Simulation summary

| Crystal | Space group | Theory | Remark | Result |
|---|---|---|---|---|
| monoclinic HfSiGe₂O₈ | C2/m | r²SCAN | - | theoretical density 6.888 g/cm^3; nearest-neighbor distance averaged over all atoms 1.844 Å; cell length a 8.779 Å; b lattice parameter 5.895 Å; lattice parameter c 4.472 Å; conventional unit-cell parameter β 91.65 degrees |
| tetragonal TaMnPd₂ | I4/mmm | GGA-PBEsol | not the ground state | theoretical density 12.87 g/cm^3; nearest-neighbor distance averaged over all atoms 2.702 Å; cell length a 3.822 Å; lattice parameter c 7.930 Å; ⟨d⟩ from the Pd site to its 12 NNs 2.737 Å |
| monoclinic Na₂InNiF₈ | P2/m | rev-vdW-DF2 | - | theoretical density 3.844 g/cm^3; nearest-neighbor distance averaged over all atoms 1.979 Å; cell length a 4.980 Å; b lattice parameter 6.467 Å; lattice parameter c 4.986 Å; conventional unit-cell parameter β 91.89 degrees |
| Sn4Se5S3 | Pm | r²SCAN+D3(BJ) | - | theoretical density 5.294 g/cm^3; nearest-neighbor distance averaged over all atoms 2.631 Å; cell length a 6.511 Å; b lattice parameter 3.766 Å; lattice parameter c 12.53 Å; conventional unit-cell parameter β 99.61 degrees |